Calculated properties

the gas-phase ligand exchange GeH2Cl2 + SiH4 → GeH3Cl + SiH3Cl | r2SCAN-D4//ωB97X-D3(BJ) (remark: not checked against measurements) | Δ‡H at 298 K (singlet PES, referenced to separated reactants) 148.6 kJ/mol
Ba-doped polar orthorhombic Hf0.5Zr0.5O2 (Pca2₁) with Ba on 6.25% of cation sites and charge-compensating vacancies on 3.12% of O sites, (001) film, 0% biaxial strain, Hf15Zr15Ba2O62 SQS cell, homogeneous polarization switching via the tetragonal phase | HSE06 on r2SCAN+rVV10 geometries (remark: not checked against measurements; the tetragonal structure is distorted; the reversed state isn't stable) | activation energy to reach the tetragonal phase 36.0 meV per formula unit
diamond (carbon), O-Be pair (O(C)–Be(C)), charge +1, spin 1/2, about Cs symmetry, nucleus: C with 3 C at 1.50 to 1.53 Å and 1 Be at 1.63 Å, 2.71 Å from the atom with the most spin, mean of 2 alike | PBEsol on HSE06 geometries | ¹³C Fermi contact term a 10.2 MHz | ¹³C anisotropic hyperfine parameter b (A∥ = a + 2b) 7.23 MHz | integrated spin magnetization in the atom's Voronoi volume 0.056 electrons
alpha-germanium, H-C pair (H(i)–C(Ge)), at the measured lattice, charge 0, spin 1/2, about C3v symmetry, nucleus: C with 1 H at 1.11 Å and 3 Ge at 2.05 to 2.06 Å, part of the defect, 3.28 Å from the atom with the most spin | r2SCAN on HSE06 geometries | integrated spin magnetization in the atom's Voronoi volume 0.072 electrons
amorphous HfO2 on amorphous In3GaZn2O8, O atom (bonded to 1 Zn at 1.98 Å, 1 Hf at 2.01 Å and 1 In at 2.11 Å; 6.5 Å from the defect's centre; 0.7 Å into the amorphous In3GaZn2O8 from the interface) at an O vacancy with added 2 H (charge +4; 0.3 Å into the amorphous In3GaZn2O8 from the interface) in a stack | r2SCAN ΔSCF on HSE06 geometries (remark: atoms' shifts narrowly missed their lab check; one small model of the interface; includes a wider rearrangement of the stack; the passivant doesn't stay bonded at the defect) | O 1s CLS vs. the same atom with the defect absent 0.67 eV
glassy GeSe2, one Xe atom, closest guest–host pair Xe···Se at 3.29 Å, in one cell's bottleneck centred 2.04 Å from the nearest atom of the glass without the guest | PBE0-D3(BJ) on r2SCAN+rVV10 geometries (remark: not checked against measurements; a learned potential made the glass; the top is approximate, as no saddle converged) | percolation barrier for permeation through the glass, measured from the free gas 1.07 eV | activation energy for diffusion, from the most stable site to the top of the easiest path through the glass 1.29 eV
reconstructed clean β-Si3N4(0001), one impact of a neutral 25 eV Ne atom, incident along the normal, aimed at a point 0.1 Å from the highest Si atom, on a line that passes 0.10 Å from Si 0.6 Å below the top and 1.66 Å from N at the top, slab at 0 K, at the moment of the greatest force on the projectile | RPBE on r2SCAN geometries (remark: not checked against measurements; one trajectory, not a mean) | potential energy relative to the slab at rest and the projectile at infinity 17.75 eV
the gas-phase dissociative ionization e⁻ + SbH2(OSiMe3) → SbH(OSiMe3)⁺ + H + 2 e⁻ | B2GP-PLYP-D3(BJ)//ωB97X-D3(BJ) (remark: not checked against measurements) | thermodynamic energy threshold E_thr at 0 K 10.08 eV
LaCl3(10-10) surface, reaction La* + 3 Cl* + 2 HNMe2(g) → La vacancy + LaCl(NMe2)2(g) + 2 HCl(g) at a top La atom (originally bonded to 8 Cl), cell area 1.96 nm² | RPBE//r2SCAN+rVV10 (remark: r2SCAN+rVV10 missed its lab check on which materials etch) | ΔE_overall per atom removed 4.95 eV
sapphire (aluminum oxide), Fe at an interstitial site, spin magnetic moments of 3 and 2 μB in charge states +1 and 0, respectively | HISS | generalized coordinate change ΔQ, charge states +1/0 1.16 amu^½ Å | largest single-atom relaxation between charge states +1 and 0 0.08 angstrom
the reaction Ta(CH3O)(NH2)* → Ta(CH3O)* + NH2* on N-terminated ε-TaN(10-11) | harmonic transition-state theory on optB88-vdW//rev-vdW-DF2 (remark: the same calculation in rev-vdW-DF2 missed its lab check on barriers) | log10(kf/s⁻¹) at 200 °C 6.2 | log10(kf/s⁻¹) at 300 °C 7.4 | log10(kf/s⁻¹) at 400 °C 8.3 | log10(k_rev/s⁻¹) at 300 °C, per site at unit coverages 6.1
clean monoclinic ZrO2(-111) surface, C atom (bonded to 2 H, C and Ga; C-C 1.53 Å, C-Ga 1.99 Å) of intact adsorbed GaEt3, adsorbed at an areal density of 0.75/nm² | r2SCAN ΔSCF on r2SCAN+rVV10 geometries (remark: not checked against measurements) | C 1s XPS binding-energy shift relative to C bonded to 2 H, C and Ga in gas-phase TEG -1.28 eV | initial-state C 1s shift relative to C bonded to 2 H, C and Ga in triethylgallium vapour -0.26 eV | final-state (screening) part of the C 1s shift (relative to C bonded to 2 H, C and Ga in gaseous GaEt3) -1.02 eV
clean GaN (10-10), reaction N2H4(g) → NH2* + NH2* (dissociative adsorption; NH2 goes to the Ga atom and NH2 to the N atom) at two bonded surface atoms (bare Ga and bare N), surface supercell of 1.32 nm² | r2SCAN+rVV10 | ΔZPE_ads before reaction 0.09 eV | zero-point energy correction to the reaction energy from the separated reactants to the product 0.00 eV
RhAl (rhodium aluminide) (space group Pm-3m), Na diffusion via vacancies, occupying the Al lattice site, associated with a missing Al atom | PBEsol on r2SCAN geometries (remark: not checked against measurements) | solute–vacancy binding energy (positive = attractive) -0.18 eV
gaseous CrCp(CO)2(NO), name: dicarbonyl(cyclopentadienyl)(nitrosyl)chromium | binary-encounter-Bethe (BEB) theory on G0W0 levels//ωB97X-D3(BJ) (remark: not checked against measurements) | total ionization cross section at an incident electron energy of 8 eV 0.0404 Å² | total ionization cross section at an incident electron energy of 10 eV 0.648 Å² | total ionization cross section at an incident electron energy of 12 eV 1.71 Å² | total ionization cross section at an incident electron energy of 15 eV 3.48 Å² | total ionization cross section at an incident electron energy of 20 eV 8.14 Å² | total ionization cross section at an incident electron energy of 30 eV 15.7 Å²
gaseous ZrCl3(OtBu), name: (tert-butoxo)trichlorozirconium | binary-encounter-Bethe (BEB) theory on G0W0 levels//ωB97X-D3(BJ) (remark: not checked against measurements) | total ionization cross section at an incident electron energy of 12 eV 0.187 Å² | total ionization cross section at an incident electron energy of 15 eV 3.19 Å² | total ionization cross section at an incident electron energy of 20 eV 9.58 Å² | total ionization cross section at an incident electron energy of 30 eV 18.4 Å² | total ionization cross section at an incident electron energy of 50 eV 25.5 Å² | total ionization cross section at an incident electron energy of 70 eV 27.0 Å²